HSE06 gives a (1 1 0) slab of ordered Hf$_{0.5}$Zr$_{2.5}$Ru$_{2}$ (P4/mmm, #123) (9.1 Å slab) a D(E) averaged from about 0.2 eV below to about 0.2 eV above E$_{F}$ of 0.515 states/eV per atom.

TASK predicts that a (0001)-cut slab of Pd$_{6}$La$_{2}$P (around 11 Å in thickness, indices relative to the ordered structure's axes) has a D(E) averaged from about 0.2 eV below to about 0.2 eV above E$_{F}$ of 0.323 states/eV per atom.

r2SCAN+D3(BJ) predicts that HfTa2Se6 (C2/m) has a D(E) averaged from about 0.2 eV below to about 0.2 eV above E$_{F}$ of 0.482 states/eV per atom.

PBEsol gives a (11-20)-cut slab of PdSrSb (thickness t ≈ 9 Å (ordered-cell indices), Bi substitution at the outermost Sb sites) (remark: doubtful) a D(E) averaged from about 0.2 eV below to about 0.2 eV above E$_{F}$ of 0.689 states/eV per atom.

HSE06 gives the (100) surface of Ti4TaN4 (I4/m) (6.6 Å film) a D(E) averaged from about 0.2 eV below to about 0.2 eV above E$_{F}$ of 0.343 states/eV per atom.

PBEsol predicts that a (0 1 0) slab of SnSi$_{3}$CGe$_{3}$ (Amm2, #38) (20.6 Å slab) (remark: doubtful: the cells may differ in a second way, such as a distortion that only some of them made, so their differences needn't come from the stated change) has a D(E) averaged from about 0.2 eV below to about 0.2 eV above E$_{F}$ of 0.265 states/eV per atom.

LDA gives Al$_{2}$In (P-3m1, #164) a D(E) averaged from about 0.2 eV below to about 0.2 eV above E$_{F}$ of 0.417 states/eV per atom and a mean Fermi speed of 13.19 10⁵ m/s.

r2SCAN gives InAg$_{4}$ (R-3m, #166) (remark: doubtful) a D(E) averaged from about 0.2 eV below to about 0.2 eV above E$_{F}$ of 0.315 states/eV per atom.

rev-vdW-DF2 gives the (110) surface of CaNbRh2 (P4/mmm) (11.1 Å film) a D(E) averaged from about 0.2 eV below to about 0.2 eV above E$_{F}$ of 0.798 states/eV per atom.

BLYP gives a (1 0 0) slab of PdRh$_{2}$ (I4/mmm, #139) (5.4 Å slab) a D(E) averaged from about 0.2 eV below to about 0.2 eV above E$_{F}$ of 2.136 states/eV per atom.

r2SCAN gives SnTiScN (P6$_{3}$mc, #186) a D(E) averaged from about 0.2 eV below to about 0.2 eV above E$_{F}$ of 0.469 states/eV per atom.

HSE06 gives a (1 1 0) slab of RuO$_{2}$ (C2/m, #12) (9.0 Å slab) a D(E) averaged from about 0.2 eV below to about 0.2 eV above E$_{F}$ of 0.184 states/eV per atom.

vdW-DF3-opt2 predicts that a (110)-cut slab of NiFeTi$_{4}$ (approx. thickness 8 Å, Cu instead of the outermost Fe) has a D(E) averaged from about 0.2 eV below to about 0.2 eV above E$_{F}$ of 1.064 states/eV per atom.

r2SCAN predicts that the (110) surface of InNiSb (F-43m) (10.9 Å film) has a D(E) averaged from about 0.2 eV below to about 0.2 eV above E$_{F}$ of 0.347 states/eV per atom.

vdW-DF3-opt1 gives AuCa$_{2}$Ge$_{2}$ (C2/m, #12) a D(E) averaged from about 0.2 eV below to about 0.2 eV above E$_{F}$ of 0.314 states/eV per atom.

r2SCAN predicts that GaNi$_{5}$Se$_{2}$ (I4/mmm, #139) has a D(E) averaged from about 0.2 eV below to about 0.2 eV above E$_{F}$ of 0.509 states/eV per atom.

r2SCAN+D3(BJ)+SOC predicts that the (11-20) surface of IrB3 (P-6m2) (7.3 Å film) has a D(E) averaged from about 0.2 eV below to about 0.2 eV above E$_{F}$ of 0.371 states/eV per atom.

HSE06 predicts that Sc4IrCoNi2 (R-3m) has a D(E) averaged from about 0.2 eV below to about 0.2 eV above E$_{F}$ of 0.492 states/eV per atom.

PBEsol predicts that a (001)-cut slab of Bi$_{2}$Pd$_{5}$Sr (thickness t ≈ 12 Å (ordered-cell indices), As substitution at the outermost Bi sites) has a D(E) averaged from about 0.2 eV below to about 0.2 eV above E$_{F}$ of 0.787 states/eV per atom.

r2SCAN+SOC gives a (11-20) slab of GaTa$_{4}$GeC$_{2}$ (P-6m2, #187) (7.9 Å slab) a D(E) averaged from about 0.2 eV below to about 0.2 eV above E$_{F}$ of 0.451 states/eV per atom.

r2SCAN predicts that the (10-10) surface of LaIr (P63/mmc) (7.7 Å film) has a D(E) averaged from about 0.2 eV below to about 0.2 eV above E$_{F}$ of 0.441 states/eV per atom.

optB88-vdW predicts that a (10-10) slab of Zn$_{3}$Rh$_{2}$IrZr$_{3}$ (P-62m, #189) (18.8 Å slab) has a D(E) averaged from about 0.2 eV below to about 0.2 eV above E$_{F}$ of 0.745 states/eV per atom.

r2SCAN+SOC gives the (10-10) surface of Ca2PdAl3 (P63/mmc) (9.7 Å film) a D(E) averaged from about 0.2 eV below to about 0.2 eV above E$_{F}$ of 0.468 states/eV per atom.

r2SCAN+SOC predicts that the (100) surface of HfTa2Ge2 (P4/mbm) (3.5 Å film) has a D(E) averaged from about 0.2 eV below to about 0.2 eV above E$_{F}$ of 1.125 states/eV per atom.